DFT results

| compound | space group | case | functional | remark | result |
|---|---|---|---|---|---|
| NH2O⁻-induced splitting of the Si–N bond of the water-solvated silicon nitride cluster Si(NH2)3-N(SiH3)2 | - | 3 further explicit waters, etchant at 1 mol/L, associative path | r2SCAN-D4/SMD//B3LYP-D4 | this method missed its lab check; the change with temperature is unreliable; ωB97M-V's Si-N barriers are far below those from measured etch rates | log10 of the per-bond transition state theory rate in s⁻¹ at 80 °C in 1 M etchant 3.2 |
| Bi3SbTe6 | R-3m | interstitial tungsten, an ordered alloy | HSE06 | - | nearest-neighbour W–Te distance, charge state +3 2.81 Å; nearest-neighbour W–Sb distance, charge state +2 2.72 Å; nearest-neighbour W–Sb distance, charge state +1 2.67 Å; nearest-neighbour W–Sb distance, charge state 0 2.63 Å |
| gaseous V(NCO)4⁻ | - | triplet, anion of: tetrakis(isocyanato)vanadium | ωB97X-D3(BJ) | - | Hirshfeld atomic charge of V 0.60 e; Hirshfeld charge on each isocyanato ligand -0.40 e; unpaired spin population on vanadium from Hirshfeld analysis 1.72; Hirshfeld spin population on each isocyanato ligand 0.07 |
| parallel bilayer of GaSe-type AlSe on ZrS2 in AbC CaaC stacking | - | sites lettered from the bottom, anions in capitals, strained to a common lattice | rev-vdW-DF2 | not checked against measurements; sensitive to the choice of valence shells | energy relative to AbC AbbA stacking 72.04 meV per unit cell; vertical separation between the closest atomic planes of neighboring layers 3.628 Å |
| vacant O site in amorphous In–Sc oxide (In:Sc = 5:1) | - | - | HSE06 (relaxed in HSE06) | a learned potential made the glass; not checked against measurements; the RPA puts such levels lower in energy; leaves out sites that trap nothing; at some sites another trap is over 1 eV lower | SD of the (+2/0) CTL over sites 0.50 eV; σ of ε(+2/0) over sites, after any downhill hop at each charge 0.34 eV; SD over sites of the +2/0 charge transition level, without a site change between charge states 0.30 eV |
| CuAl2 | I4/mcm | randomly placed interstitial F atoms, 11.9 per 100 lattice sites | PBEsol | a cell changed shape, which a film might not allow | typical spacing from one fluorine atom to the closest other fluorine atom 4.34 Å; typical distance d(F–Cu) to the closest Cu atom 3.24 Å; typical distance d(F–Al) to the closest Al atom 1.81 Å; typical spacing from one copper atom to the closest other copper atom 2.55 Å; typical distance d(Cu–Al) to the closest Al atom 2.51 Å; typical spacing from one aluminum atom to the closest other aluminum atom 2.73 Å |
| bixbyite In2O3 | Ia-3 | Ge on In's site next to Mg on In's site, charge 0, on the In site with 6 O at 2.18 Å and the In site with 6 O at 2.13 to 2.23 Å, atom: Ge with 6 O at 1.91 to 2.00 Å, part of the defect | PBEsol ΔSCF on r2SCAN geometries | such values missed their lab check | Ge 2p core-level binding energy shift relative to substitutional Ge on the In site in charge state +1 -0.44 eV |
| NiSi (MnP-type), (111) twin boundary, Mn on Ni site | - | one solute atom per 1.14 nm² | r2SCAN | not checked against measurements; the cut leaves faces that lie above the crystal's plain ones | Rice-Wang strengthening energy per solute atom (positive = strengthening, negative = embrittling), solute left at its as-cleaved site 0.00 eV; change in ideal work of separation per area, solute remaining where cleavage leaves it 0.00 J m⁻²; surface segregation energy from a substitutional site in bulk NiSi, solute left at its as-cleaved site (negative if bound) -0.33 eV |